Calculated properties

formula & space group & case & theory & remark & result \\
\hline
amorphous HfO$_2$ with a surface OH density of 6.7 nm⁻² & - & adsorbed product of the step O-H* + SiMe3(NMe2) → O-SiMe3* + HNMe2, surface coverage 0.84 nm⁻² & r2SCAN on r2SCAN+rVV10 geometries & one small patch, and a learned potential made the glass; the product may have lower forms & ΔE$_{vac}$ (adsorbate-covered minus adsorbate-free surface) 0.02 eV \\
ordered Hf$_{0.5}$Zr$_{0.5}$O$_2$ & Pc & oxygen–hafnium divacancy (VO–VHf), polar orthorhombic phase, Hf and Zr in alternate (001) planes, charge -1, spin 1/2, on the O site with 2 Hf and 1 Zr at a mean 2.11 Å, about C1 symmetry, nucleus: Zr with 7 O at 2.10 to 2.25 Å, 2.1 Å from the atom with the most spin & DD-PBE0 on HSE06 geometries & this charge is never the stable one; the isotropic part lacks core polarization & ⁹¹Zr dipolar hyperfine term T (A∥ = a$_{iso}$ + 2T) -0.83 MHz \\
gas-phase reaction P(NH2)3 → P(NH2)2 + NH2 & - & - & ωB97M(2)//PBE0-D3(BJ) & not checked against measurements & enthalpy of bond dissociation at 298 K 352.4 kJ/mol \\
InGaZnO$_4$ in the amorphous phase & - & O atom (bonded to 1 Ga and 2 Zn; 1.80 Å from the defect) at interstitial H (charge -1; as a hydroxyl; nearest metals Zn at 2.1 Å, Ga at 2.4 Å, In at 2.5 Å, Zn at 2.6 Å and Zn at 2.7 Å) & DFT-r2SCAN & such values missed their lab check; a learned potential made the glass; metals trap two of the electrons, and in HSE06 such forms are almost never as stable as charge +1; includes a lasting rearrangement of the glass & ¹⁷O quadrupolar coupling constant C_Q 5.06 MHz; asymmetry η$_Q$ of the quadrupole coupling tensor 0.53 \\
acid ionization [ZrCl(OH)$_3$(H$_2$O)$_2$](aq) ⇌ H⁺(aq) + [ZrCl(OH)$_4$(H$_2$O)]⁻(aq) & - & - & ωB97M-V/SMD//B3LYP-D4 with no outer waters and a literature proton hydration energy & this method missed its lab check; the method's mean absolute error on like measurements is 4.1 log units & pKa value at 25 °C 6.2; standard reaction Gibbs energy at 25 °C 35.4 kJ/mol \\
gas-phase reaction [ZnMe(OiPr)]2 → 2 ZnMe(OiPr) & - & - & ωB97M(2)//PBE0-D3(BJ) & not checked against measurements & dissociation enthalpy ΔH at 298 K 156.9 kJ/mol \\
gas-phase protolysis WH2Cp2 + CH3OH → WH2(CH3O)Cp + CpH & - & - & r2SCAN-D4//ωB97X-D3(BJ) & the same calculation in ωB97M-V missed its lab check on activation energies; the saddle lies below the separated products; part of the path wasn't followed, so the barrier may be higher & 298 K activation enthalpy for the singlet channel measured from the separated-reactant asymptote 113.1 kJ/mol \\
He-graphene system (single atom, defect-free sheet, no substrate) & - & - & rev-vdW-DF2 on r2SCAN+rVV10 geometries & r2SCAN+rVV10 missed its lab check on the few such cases measured & E$_{ads}$ (physisorption, negative = bound) -0.024 eV \\
decomposition of surface-bound Rh(CO) to Rh* and CO* on Al/Rh-terminated RhAl (110) & - & - & harmonic transition-state theory on optB88-vdW//rev-vdW-DF2 & the same calculation in rev-vdW-DF2 missed its lab check on barriers & log10(k$_1$/s⁻¹), forward step, T = 200 °C 7.7; log10(k$_1$/s⁻¹), forward step, T = 300 °C 8.5; log10(k$_1$/s⁻¹), forward step, T = 400 °C 9.1; log10(k$_{rev}$/s⁻¹) at 300 °C, per site at unit coverages 10.1 \\
gaseous BH2 & - & name: boron dihydride & ωB97M-V//ωB97X-D3(BJ) & not checked against measurements; a ground state's spin is unsure & adiabatic electron affinity (EA_a) 0.27 eV; vertical detachment energy (VDE) of the anion 0.26 eV \\
pristine CoSi$_2$(111) terminated by a complete Si–Co–Si triple layer & - & surface Co atom (bonded to 7 Si, and to Si of the adsorbate; 0.5 Å below the adsorbate-free surface's top heavy atom) beside intact adsorbed SiCl2, surface coverage 0.91 nm⁻² & RPBE ΔSCF on r2SCAN+rVV10 geometries & its lab check passed, but had no case like this; its calibration, in a metal, may not carry over & Co 2p3/2 binding energy (referenced to the Fermi level, calibrated to one measured line) 778.60 eV \\
zinc blende GaP & - & zinc–oxygen defect pair (ZnGa–OP), charge 0, C3v symmetry, local vibrational mode: the highest of 2, 2-fold degenerate & DFT-r2SCAN & may lie within the host's longitudinal optical band & isotopic shift in harmonic frequency when the defect's ¹⁶O is replaced by ¹⁸O -15.9 cm-1 \\
In(CH$_3$)$_2$I···Al(CH$_3$)I$_2$ product complex formed by gas-phase ligand exchange between In(CH$_3$)$_3$ and AlI$_3$ & - & spin singlet & PW6B95-D3(BJ)//ωB97X-D3(BJ) & not checked against measurements & enthalpy change from the free reactants at 298 K -170.2 kJ/mol \\
amorphous In-Ga-Zn-O (In:Ga:Zn = 2:1:2) & - & O atom (bonded to 2 Ga and 1 Zn; to 1 In and 2 Ga without the defect; 3.18 Å from the defect) at an O vacancy holding one H (charge -1; as H on metal; the missing O was bonded to 2 In and 2 Zn; nearest metals In at 2.2 Å, In at 2.2 Å, Zn at 2.5 Å, Zn at 2.9 Å and Zn at 3.0 Å) & DFT-r2SCAN & such values missed their lab check; a learned potential made the glass; it may ionize in a larger cell; metals trap two of the electrons, and in HSE06 such forms are almost never as stable as charge +1; includes a lasting rearrangement of the glass & ¹⁷O quadrupolar coupling constant C_Q 4.30 MHz; asymmetry η$_Q$ of the quadrupole coupling tensor 0.30 \\
OH-terminated amorphous TiO$_2$ (4.1 OH nm⁻²) & - & reaction [C2H3O2]* + Hf(NMe2)4 → NMe2* + [C2H3O2]Hf(NMe2)3* (Hf(NMe2)4 = tetrakis(dimethylamido)hafnium) at a full inhibitor layer of acetic acid (bound by AcOH + OH* → C2H3O2* + H2O; 4.1 per nm²), simulation cell cross-section 1.46 nm² & r2SCAN+rVV10 & an unconfirmed saddle; one patch of a glass that a learned potential made & q$_B$(reacting Ti, TS) from Bader charge analysis 2.30 e; q$_B$(reacting O, TS) from Bader charge analysis -1.30 e; q$_B$(reacting Hf, TS) from Bader charge analysis 2.42 e; q$_B$(reacting N, TS) from Bader charge analysis -1.22 e \\
organosilicate glass (SiCOH) with one methyl group to each Si (modelled as Si22C22O33H66) & - & reaction Si-O + NH3 → Si-NH2 + H-O of one molecule with one Si-O bond, at one 1.62 Å bond picked as typical, with the attacked Si bonded to 3 O and 1 C, and the leaving O to 2 Si at an angle of 150° to the bond & PBE0-D3(BJ) on r2SCAN+rVV10 geometries & the glass is a bond-switching model & calculated supercell bandgap at the Γ point prior to insertion of the molecule 7.60 eV; calculated cell bandgap at the Γ point with the molecule adjacent, prior to reaction 7.03 eV; calculated band gap E$_g$ at Γ for the transition structure 6.81 eV; calculated Γ-point band gap of the product supercell 6.95 eV \\